First-principles data

At the PET-OMAD-S (machine-learned potential) level, K2CdSiTe4 (space group I-42m, no. 121) shows a volume per atom of 31.8 Å³ per atom.
At the SCAN level, Cs incorporated on the Ba sublattice (Cs_Ba) (12-fold site) in Ba3Ti4O9 (space group R-3m, no. 166) (1 out of 6) (remark: doubtful: it includes the strain energy of another functional's geometry) shows an energy of substitution of 2.09 eV.
At the r2SCAN+D3(BJ)-ATM level, CaZnO2 (space group Pnma, no. 62) shows an electron effective mass m* of 0.36 m₀.
At the HSE06 level, C incorporated on the N sublattice (C_N) (next to 2 In and 4 Sc) in Sc3InN4 (space group I4/mmm, no. 139) (12.5% C-doped) (remark: doubtful) shows a net spin magnetization integrated over the cell of 0.223 μB and a largest atomic spin magnetic moment of 0.065 μB.
According to HISS, MgCdZnSe3 (space group Imm2, no. 44) has a calculated smallest direct gap of 2.707 eV.
According to HSE06, a neutral C interstitial in Ag9Al2Sn (space group P4/mmm) (24-atom cell, from the pure elements) (remark: doubtful: it includes the strain energy of another functional's geometry) has an E_f of 3.15 eV.
According to PET-OMat-S (machine-learned potential), Hg3CdSeSTe2 (space group Pm) has an arithmetic mean of the Voigt and Reuss shear moduli of 13.16 GPa, a Hill-averaged Young's modulus of 35.44 GPa, a largest normal-mode wavenumber at the simulation cell's Brillouin-zone center of 230.3 cm⁻¹, an excess enthalpy over a mechanical mixture of R3m Hg3CdSe2Te2 and R3m Hg3CdS2Te2 of -0.542 meV atom⁻¹, a ν_H of 0.347 and a longitudinal wave speed c_L in a polycrystal of 2.857 km/s.
At the PBEsol level, PtAu (space group P63/mmc, no. 194) shows a D(E) averaged from about 0.4 eV below to about 0.4 eV above E_F of 0.728 states/eV per atom.
According to PBEsol, a neutral missing Pt atom (v_Pt) in RbKPtTe2 (space group Imm2, no. 44) (40-atom supercell) has a net spin magnetization integrated over the cell of 1.982 μB and a largest atomic spin magnetic moment of 0.213 μB.
At the TASK level, a two-dimensional (2D) nanosheet of TaS2H (space group R3m, no. 160) (4-layer-thick film) (remark: doubtful) shows an electron affinity χ of 3.84 eV.
At the r2SCAN+SOC level, a neutral missing La atom (v_La) in MgLaPtGe2 (space group I-4m2, no. 119) (25-atom supercell, elemental reference states) shows an E_f of 4.45 eV.
At the PBEsol level, SnGeSeTe (space group Cc, no. 9) shows an a of 8.615 Å, a b lattice parameter of 8.446 Å, a lattice parameter c of 7.326 Å, a D_calc of 6.112 g/cc, an average nearest-neighbor distance ⟨d_NN⟩ of 2.738 Å and an interaxial angle β in the conventional cell of 125.8 degrees.
At the PBEsol level, a neutral missing Cu atom (v_Cu) (12-fold site) in AuCu2 (space group P63/mmc, no. 194) (36-atom host supercell, Cu-rich regime) shows an E_f of 0.53 eV.
At the HSE06 level, NaTl2CrCl6(11-20) surface (space group P-3m1, no. 164) (10.3 Å thick layer) shows an electron affinity χ of 3.86 eV.
At the HSE06 level, BaPtZn3(010) surface (space group Cmc21, no. 36) (12.0 Å thick layer) shows a work function of 2.80 eV.
According to PBEsol, KPbBi (space group P63mc) has an E_f of -0.23 eV/atom.